Simulation summary

HISS predicts that an O vacancy with added H and F near the interface of amorphous SiO2 on amorphous InGaZnO4 (0.3 Å into the amorphous SiO2 from interface 1) (remark: one site in one model; a nearby site is lower; a lower state of another sort isn't counted; not checked against measurements) has a passivation reaction energy (negative if exothermic) exchanging atoms with H2 molecules and F2 molecules (Fermi level at mid-gap of amorphous InGaZnO4) of -6.12 eV and a passivation reaction energy (negative if exothermic) from HF (Fermi level at mid-gap of amorphous InGaZnO4) of -3.08 eV.